DFT results

[HSE06] InGa3PAs3 [P1], (010) surface, 4.0 Å film: surface formation energy = 0.5 J/m2
[LDA] cubic zirconium mononitride (001) surface, 11.4 Å thick film (remark: doubtful: it includes the strain energy of another functional's geometry): surface formation energy = 1.9 J/m2
[PET-MAD-S 1.6 (machine-learned potential)] NbPt3 [Pmmn], (100) surface, 4.6 Å film: surface formation energy = 1.9 J/m2
[optB88-vdW] Pd3Se (100) surface [Cmcm], 11.5 Å thick film (remark: doubtful: it includes the strain energy of another functional's geometry): surface formation energy = 1.4 J/m2
[r2SCAN] LaCaSe2 (001) surface [I41/amd], 17.8 Å thick film: surface formation energy = 0.5 J/m2
[BEEF-vdW] Au3Ge2 [P-1], (100) surface, 9.8 Å film (remark: doubtful: it includes the strain energy of another functional's geometry): surface formation energy = 0.5 J/m2
[PBEsol] ZnPtCe (001) surface [Pnma], 7.9 Å thick film: surface formation energy = 1.5 J/m2
[HISS] Nb2Ti3C5 [C2/m], (100) surface, 13.3 Å film (remark: doubtful: it includes the strain energy of another functional's geometry): surface formation energy = 4.2 J/m2
[HSE12s] CoTaZrSi2 (100) surface [I-4m2], 7.5 Å thick film (remark: doubtful: it includes the strain energy of another functional's geometry): surface formation energy = 2.3 J/m2
[r2SCAN+D3(BJ)] GaAu2LaSi (100) surface [P4/nmm], 4.3 Å thick film: surface formation energy = 1.4 J/m2
[Stillinger-Weber (force field)] ordered Cd0.75Hg0.25S (010) surface [Pmn21], 14.3 Å thick film: surface formation energy = 0.7 J/m2
[mBEEF] lanthanum scandate (11-20) surface [P-6m2], 17.8 Å thick film (remark: doubtful: it includes the strain energy of another functional's geometry): surface formation energy = 1.6 J/m2
[SevenNet-0 (machine-learned potential)] Ga3Pd2RhSc3 (10-10) surface [P-62m], 12.6 Å thick film: surface formation energy = 1.3 J/m2
[HISS] GaCu2Hf2 (100) surface [P4/mbm], 13.0 Å thick film (remark: doubtful: it includes the strain energy of another functional's geometry): surface formation energy = 2.0 J/m2
[HSE06] Fe2Pt3Ni [P4/mmm], (101) surface, 10.4 Å film (remark: doubtful: it includes the strain energy of another functional's geometry): surface formation energy = 1.9 J/m2
[PET-OMat-S (machine-learned potential)] GaNiRh2Sc4 (10-10) surface [R-3m], 6.5 Å thick film: surface formation energy = 1.4 J/m2